{"compound": "amorphous phase of InGaZnO4 (270 K/ps quench)", "system": "O atom (bonded to 3 Ga; 3.04 Å from the defect) at interstitial H (charge -1; as H on metal; nearest metals Zn at 1.6 Å, In at 2.1 Å, Ga at 2.3 Å, Ga at 2.9 Å and Ga at 3.0 Å)", "method": "HSE06 on r²SCAN geometries", "remark": "such values missed their lab check; a learned potential made the glass; usually not the lowest form at this charge", "quadrupole coupling C_Q of ¹⁷O [MHz]": 5.00}